Calculated properties

an O vacancy near the interface of amorphous HfO2 on amorphous SiO2, 5.5 Å into the amorphous HfO2 from interface 1 by HSE (remark: one site in one model; a lower structure may be missing; this method missed its lab check) -> transition level above valence band of amorphous HfO2 (+2/+1) 3.72 eV